Calculations on Ti2TcCo in Fm-3m, #225 with r2SCAN yield a ΔEf of -0.51 eV/atom.
Calculations on Ti2Sn3O10 in Cmm2, #35 with r2SCAN+rVV10 yield a rigidity modulus of 105 GPa and an E of 272 GPa.
Calculations on Cu3BSe4 in I-42m, #121 with r2SCAN yield a rigidity modulus of 29 GPa and an E of 78 GPa.
Calculations on Ba3InN in Pm-3m, #221 with r2SCAN yield a computed Eg of 0.00 eV.
Calculations on Ba3Ga3NbSi2O14 in P321 with r2SCAN yield a cell volume per atom of 14.3 Å³/atom.
With r2SCANh, we obtain for Bi17In6AsO36 in P1, #1 (remark: with spin-orbit coupling) an energy relative to competing phases of 88 meV per atom.
Calculations on an Ag8In3(113) slab in C2/m, #12 with r2SCAN (remark: on (113), nearest to Ag) yield an energy barrier for dissociating gaseous H2 on the surface (r²SCAN) of 1.128 eV, a r2SCAN energy of H2 fragments coadsorbed on neighboring sites of 0.67 eV and a transition-state energy ETS for dissociative adsorption of H2 (r²SCAN) of 1.13 eV.
With PBEsol, we obtain for scandium monocarbide (ScC) in Pnma, #62 a cell volume per atom of 12.1 Å³/atom.